Calculated properties

- Pd2TeSe6 (P-31m), (11-20) surface, 6.7 Å film: PBEsol EA 4.65 eV
- intermetallic Zr₆RuIn₂ (P-62m, hexagonal): HSE06 C33 165.4 GPa, C44 52.79 GPa, VRH Poisson's ratio 0.325, polycrystalline longitudinal sound velocity 4.644 km s⁻¹, transverse elastic wave velocity in the polycrystal 2.365 km s⁻¹, Debye temperature from elastic wave velocities 282.0 K
- intermetallic Sc₈Ru₆CoRh (Cmmm, orthorhombic): PBEsol E_form -0.55 eV/atom
- intermetallic Pd₃In (P6₃/mmc, hexagonal): r2SCAN+rVV10 DOS near E_F (about ±0.2 eV) 0.688 states/eV per atom
- intermetallic Sr₂Pd (I4/mcm, tetragonal), (100) facet, film thickness 11.1 Å: HSE06 (remark: doubtful: it includes the strain energy of another functional's geometry) surface energy σ 0.29 J m⁻²
- TiNbSi4 (C2/m), (110) surface, 10.2 Å film: PBEsol surface energy σ 1.93 J m⁻²
- MgIn₂Se₄ (magnesium indium selenide) (I-42m, tetragonal), (101) facet, film thickness 20.7 Å: r2SCAN+SOC EA 4.85 eV
- NbVCo₂Ge₂ (niobium vanadium cobalt germanide) (Pm, monoclinic), nickel-for-cobalt substitution (site 1 of 8), 1 out of 16: r2SCAN+rVV10 calculated max. energy gap near E_F 0.948 eV, calculated E_LUMO − E_HOMO 0.000 eV
- In₇As₆Sb (P1, triclinic), tellurium-for-arsenic substitution (site 5 of 6), 1 out of 12: PBEsol (remark: doubtful) substitutional energy 0.23 eV
- CaNbB₄ (calcium niobium boride), (11-20)-oriented film, ca. 8 Å thick, outermost calcium exchanged for barium: HSE06 DOS near E_F (about ±0.2 eV) 0.299 states/eV per atom
- intermetallic Zr₂PdZn₂ (P4/mbm, tetragonal), (100) facet, film thickness 10.0 Å: r2SCAN surface energy σ 1.74 J m⁻²
- Co6Ga2Al4ZnIn (C2/m): PET-OMat-S (machine-learned potential) E_form -0.27 eV/atom
- InGa2Al2N5 (Imm2): optB88-vdW calculated max. energy gap near E_F 1.878 eV, calculated E_LUMO − E_HOMO 1.878 eV
- intermetallic MgSc₂Ru₄Al (P4/mmm, tetragonal), germanium-for-aluminum substitution, 1 out of 4: PBEsol DOS near E_F (about ±0.4 eV) 0.975 states/eV per atom
- InSn₅Ge₆Si₄ (P1, triclinic), middle one of the dopant pairs: HSE06 (remark: doubtful: it includes the strain energy of another functional's geometry) pairwise interaction energy ΔE_int (positive = repulsive) 0.097 eV
- Sc₅InN₆ (scandium indium nitride) (Pmmm, orthorhombic), neutral scandium-site vacancy (site 3 of 3), 24-atom simulation cell: r2SCAN mean outward displacement of first-shell atoms from the defect site 0.154 angstrom, largest displacement of a host atom 0.162 angstrom
- USSe (Pnma, orthorhombic): PBEsol E_form -1.28 eV/atom
- LaZrTaN₃ (lanthanum zirconium tantalum nitride) (P2₁/m, monoclinic), phosphorus-for-nitrogen substitution (4-fold site), 1 out of 12: SevenNet-l3i5 (machine-learned potential) substitutional energy 1.46 eV
- Sr₄Ni₃PdSe₈ (strontium nickel palladium selenide) (C2/m, monoclinic): PBEsol DOS near E_F (about ±0.4 eV) 0.433 states/eV per atom, ΔH_mix relative to SrPdSe₂ (Cmcm) and SrNiSe₂ (Cmcm) 2.739 meV per atom
- Ti3MoRh (Cmcm): PBEsol K_0 175 GPa
- Sn₂S₃ (tin sulfide), neutral tin-site vacancy (6-fold site) in a sheet, 30-atom simulation cell: HISS calculated max. energy gap near E_F 2.475 eV, calculated E_LUMO − E_HOMO 2.475 eV
- Hf₄Ta₂Al₃C₃ (hafnium tantalum aluminum carbide) (C2/c, monoclinic): HISS DOS near E_F (about ±0.4 eV) 0.253 states/eV per atom
- intermetallic TaNb₂W₂Mo (Cmmm, orthorhombic), (010) facet, film thickness 11.4 Å: HSE06 calculated E_g 0.00 eV
- ZnCdHg₂Te₄ (zinc cadmium mercury telluride) (Cm, monoclinic): PBEsol (remark: doubtful: the gap is so narrow that the bands may be inverted) m_e* 0.03 m₀
- modified-fluorite RuO₂, beryllium-for-ruthenium substitution, 1 out of 8: HSE06 DOS near E_F (about ±0.4 eV) 0.278 states/eV per atom
- BaPd3Ga2 (P6/mmm), Si substituting for Ga, 1 in 12: r2SCAN+SOC (remark: doubtful: it includes the strain energy of another functional's geometry) substitutional energy 0.24 eV
- Hg₅ZnTe₆ (mercury zinc telluride) (P3m1, trigonal), silver-for-mercury substitution (site 3 of 5), 1 out of 15: HSE06 (remark: doubtful: it includes the strain energy of another functional's geometry) substitutional energy 0.56 eV
- Cu₄ZnHgGe₂S₂Se₆ (Cm, monoclinic): r2SCAN E_form -0.39 eV/atom
- SrCa₅HfO₈ (strontium calcium hafnium oxide) (Immm, orthorhombic): r2SCAN K_0 107 GPa
- intermetallic Mn₃Pd₄Zn (I4/mmm, tetragonal), neutral palladium-site vacancy, vs. pure elements, 32 atoms/cell: r2SCAN+rVV10 (remark: doubtful: it includes the strain energy of another functional's geometry) formation energy 2.07 eV
- AlIn₂Se₃ (aluminum indium selenide) (P1, triclinic), two-dimensional (2D) nanosheet, 1 monolayer: vdW-DF-C09 calculated E_g 1.98 eV
- Ti3Pt5 (P4/mmm), (110) surface, 11.7 Å film: HSE06 DOS near E_F (about ±0.2 eV) 0.495 states/eV per atom